Compound, Symmetry, System, Theory, Remark, Result
AuRb2Fr3Sb2, R-3m, Au-197 Mossbauer data, r2SCAN+rVV10, -, quadrupole splitting ΔEQ of Au -5.42 mm/s; zz component of the Au electric-field-gradient tensor in its principal axis system -51.1 ×10²¹ V/m²; Au quadrupolar asymmetry parameter ηQ 0.00
Nb3Sc11O24, P1, "Sc_i center, in the growth that favours it most", r2SCAN with HSE06 band edges, further charges may be stable, formation energy at the VBM for charge state +1 0.59 eV
AuPt4, Immm, -, DFT-r2SCAN, -, zz component of the Au electric-field-gradient tensor in its principal axis system 1.14 ×10²¹ V/m²; Au quadrupolar asymmetry parameter ηQ 0.64; modulus of the gold nuclear quadrupole coupling e²Qq/h 15.1 MHz; highest zero-field quadrupole resonance frequency of the Au nuclei 8.04 MHz
BiCeLi2Se4, P2/m, -, DFT-r2SCAN, -, minimum lithium–selenium bond distance d_min 2.86 Å; minimum bismuth–selenium bond distance d_min 2.94 Å; minimum cerium–selenium bond distance d_min 2.97 Å
WIn2KF8, C2/m, -, r2SCAN+U shifted to the HSE06 gap, -, calculated energy difference ΔE (absorption onset minus band gap) 0.08 eV; threshold energy for direct absorption of 10 per micrometer 1.09 eV; absorption coefficient at 589 nm from direct transitions 5.2 per μm; η_max of an ideal 0.5 μm thick solar cell (direct transitions only) 26.8 %
CuLa3SiS7, P63, Cu_La center, DFT-HSE06, further charges may be stable, E(0/−) - E_VBM 0.80 eV; E_CBM - E(0/−) 1.87 eV
sanbornite (BaSi2O5), -, "Fe_Si center, in the growth that favours it most", r2SCAN with HSE06 band edges, further charges may be stable, defect formation energy E^f for a mid-gap Fermi level 0.73 eV
Ni4Co2Sc, I4/mmm, -, r2SCAN with spin–orbit coupling, -, orbital moment per Sc atom (M ∥ c) -0.008 Bohr magnetons; orbital moment μL of Sc for spins parallel to the a axis -0.009 Bohr magnetons
baddeleyite-type HfO2, -, "Pb_Hf center, in the growth that favours it most", r2SCAN with HSE06 band edges, further charges may be stable, defect formation energy E^f for a mid-gap Fermi level 1.17 eV
Mg6Ni16Ge7, Fm-3m, -, DFT-r2SCAN, -, lowest bulk plasmon energy 18.14 eV
AuCoY2, P4/mmm, -, r2SCAN with spin–orbit coupling, -, magnetocrystalline anisotropy constant -1.00 MJ/m³; anisotropy energy E_ani -0.53 meV per magnetic atom
Ba2SrSnN, P4/mmm, -, r2SCAN with spin–orbit coupling, -, magnetocrystalline anisotropy constant 0.12 MJ/m³; anisotropy energy E_ani 0.057 meV per magnetic atom